Simulation summary

Formula, Symmetry, System, Theory, Result
cubic Ni2GeS4, Fd-3m, +1.5% isotropic strain within the (001) plane, r²SCAN+SOC, density of states N(E) averaged over approximately E_F ± 0.4 eV 0.701 states/eV per atom; total energy per atom referenced to zero strain 1.417 meV/atom; ⟨σ_∥⟩ (tension positive) 0.885 GPa
orthorhombic FeCuSi, Cmcm, at p = 16 GPa, DFT-PBEsol, net magnetization 0.00 μB per atom